Task: estimate the r2SCAN+U, of the electrons alone, at long wavelengths result for triclinic Ta3V5O20 [P1].
Answer: birefringence δ 0.182 and refractive index n 2.145

Task: estimate the HSE06, of the electrons alone, at long wavelengths result for KLaCu2B2Se6 [P-3].
Answer: birefringence δ 0.616 and refractive index n 2.165

Q: What does r2SCAN0, of the electrons alone, at long wavelengths give for trigonal K2PbF6 [P-3m1]?
A: The birefringence δ is 0.021 and the refractive index n is 1.446.

Q: What does r2SCAN, of the electrons alone, at long wavelengths give for trigonal BeGaAsTe [P3m1]?
A: The birefringence δ is 0.003 and the refractive index n is 2.986.

Task: estimate the B3LYP, of the electrons alone, at long wavelengths result for rhombohedral CaGe3Se4 [R3m].
Answer: birefringence δ 0.313 and refractive index n 3.241

Q: What does HSE06, on the structure from r2SCAN+U, of the electrons alone, at long wavelengths give for monoclinic TiV2O6 [C2/m]?
A: The birefringence δ is 0.116 and the refractive index n is 2.311.

Q: What does r2SCANh, of the electrons alone, at long wavelengths give for cubic SrHfO3 [Pm-3m]?
A: The birefringence δ is 0.000 and the refractive index n is 1.974.

Task: estimate the r2SCAN, of the electrons alone, at long wavelengths result for monoclinic SmY2Ta3O12 [P2/c].
Answer: birefringence δ 0.093 and refractive index n 2.077

Task: estimate the r2SCAN, of the electrons alone, at long wavelengths result for monoclinic LuB3O6 [Cc].
Answer: birefringence δ 0.114 and refractive index n 1.707

Task: estimate the r2SCAN, of the electrons alone, at long wavelengths result for Sc6Si10O29 [C2].
Answer: birefringence δ 0.070 and refractive index n 1.768

Q: What does PBE0, of the electrons alone, at long wavelengths give for orthorhombic NaScTi2O6 [Pmc21]?
A: The birefringence δ is 0.023 and the refractive index n is 2.217.

Task: estimate the r2SCAN, of the electrons alone, at long wavelengths result for hexagonal AgIn2AlO5 [P-6m2].
Answer: birefringence δ 0.083 and refractive index n 2.087

Task: estimate the r2SCAN, of the electrons alone, at long wavelengths result for Zr3Ni3Sb4 [I-43d].
Answer: birefringence δ 0.000 and refractive index n 5.505

Q: What does r2SCANh, of the electrons alone, at long wavelengths give for KHI2 [P21/m]?
A: The birefringence δ is 0.412 and the refractive index n is 1.719.

Q: What does HSE06, of the electrons alone, at long wavelengths give for rhombohedral LiAgTiO3 [R3c]?
A: The birefringence δ is 0.159 and the refractive index n is 2.131.

Q: What does r2SCANh, of the electrons alone, at long wavelengths give for orthorhombic AuGaS2 [Ibam]?
A: The birefringence δ is 0.580 and the refractive index n is 2.444.